a regular Si-O bond near the interface of SiO2 on Si(001) (0.7 Å into the amorphous SiO2 from interface 1, total charge 0, reaction: among the atoms of Si-O + H2, a step that breaks H-H and forms Si-H and O-H) was studied in r2SCAN+rVV10 (remark: one path at one site in one model; not checked against measurements), where its reaction energy (negative = exothermic) equals 1.70 eV.
the •Si≡C3 defect near the SiO₂/4H-SiC(11̄00) interface (0.2 Å into the 4H-SiC from interface 1, total charge 0, reaction: Si• + H2 → Si-H + H) was studied in r2SCAN meta-GGA (remark: one path at one site in one model; the end was held apart, and is no minimum; the same calculation in HSE06 missed its lab check), where its reaction energy (negative = exothermic) equals 0.91 eV.
Within HSE06 hybrid DFT, an N dangling bond bonded to three Ga in the Si₃N₄/GaN(11̄00) interfacial region (1.0 Å into the GaN from interface 2, total charge 0, reaction: N• + H2 → N-H + H) (remark: one path at one site in one model; the start was held apart, and is no minimum; not checked against measurements) is found to have a reaction energy (negative = exothermic) of -1.09 eV.
Within r2SCAN meta-GGA, a regular O atom near the interface of amorphous SiO2 on amorphous InGaZnO4 (1.5 Å into the amorphous SiO2 from interface 2, total charge +1, reaction: among the atoms of O-H, a step that breaks Ga-O, Zn-O, Zn-O and O-H and forms Ga-O and O-H) (remark: one path at one site in one model; an end point may not be fully relaxed; not checked against measurements) is found to have a reaction energy (negative = exothermic) of 0.12 eV.
Within HSE06 hybrid DFT, a regular Al-O bond near the interface of Al2O3 on cation-terminated In0.5Ga0.5As(001) (1.3 Å into the amorphous Al2O3 from interface 1, the upper cation-terminated (001) face of In0.5Ga0.5As against Al2O3, total charge 0, reaction: among the atoms of Al-O + H2, a step that breaks Ga-O, O-Al, O-Al and H-H and forms Ga-H, In-O and O-H) (remark: one path at one site in one model; the start differs between HSE06 and r2SCAN; not checked against measurements) is found to have a reaction energy (negative = exothermic) of 1.23 eV.